First-principles data

When ScOs2Si2 (scandium osmium silicide) (Pbcm, No. 57) is calculated with DFT-r2SCAN, the net magnetic moment μ is 0.00 μB per atom.

When Ca3Sc2C7 (calcium scandium carbide) (I4/mmm, No. 139) is calculated with DFT-r2SCAN, the net magnetic moment μ is 0.00 μB per atom.

We ran DFT-r2SCAN on Ba2FeO6Sb (Fm-3m, No. 225) and found that its net magnetic moment μ is 0.00 μB per atom.

When hexagonal KLiO4S is calculated with DFT-HSE06, the net magnetic moment μ is 0.00 μB per atom.